Computed values

Sn3Se3S [P21/m, no. 11], free-standing 2D crystal, 1-layer by r²SCAN+rVV10 -> ΔHf -0.37 eV/atom
In3Al5PAs7 [Cm, no. 8], Zn_{Al} (site 2 of 5), substitution level 1/15 by HSE06 (remark: doubtful: it includes the strain energy of another functional's geometry) -> ΔE_sub 1.43 eV
Y2Rh5P2 [P4/mmm], Se substituting for P, 1 in 8 by r²SCAN+SOC (remark: doubtful: it includes the strain energy of another functional's geometry) -> ΔE_sub 1.29 eV
(110) double perovskite Ba2CaTeO6 surface, slab thickness = 11.8 Å by MS0 (remark: doubtful: it includes the strain energy of another functional's geometry) -> surface energy 1.18 J m⁻²
FePt8, (100) thin film, ~8 Å thick ({110} of the parent cubic lattice), outermost Pt replaced by Ag by PBEsol -> magnetic moment per atom 0.46 μB per atom
(100) TiTa2Nb2 surface [C2/m, no. 12], slab thickness = 6.7 Å by HISS -> theoretical VBM–CBM gap 0.00 eV
MoAs2 (molybdenum diarsenide) [C2/m, no. 12] by HSE06 -> theoretical VBM–CBM gap 0.00 eV; vs lab value: band gap 0 eV (a metal, no gap)
InGeBr3 [R-3], (10-11) surface, 12.2 Å film by HSE06 -> electron affinity 3.17 eV